MgMn2Se3 (#71), (103) slab, terminated by MgMn2Se3 over MgMn2Se3, from the bulk band edges; HSE06; ionization potential 5.17 eV
β-Mg2SiO4, nitrogen at the oxygen position, 8h position, fractional coordinates 0, 0.01, 0.26; r²SCAN with HSE06 band edges; emission width at 300 K (electron capture at charge 0) 0.79 eV
HfZrO4 (Pc), La on Hf's site next to Ta on Hf's site, an ordered alloy; PBE0 (remark: the host may rearrange around La_Hf–Ta_Hf(+2); the host may rearrange around La_Hf(+1)); binding energy (positive if they attract) (La_Hf(+1) + Ta_Hf(+1) → La_Hf–Ta_Hf(+2)) -0.04 eV
Zn4P6N12S (#217); r²SCAN with HSE06 band edges; p type limit above valence band 1.02 eV; n type limit below conduction band 2.48 eV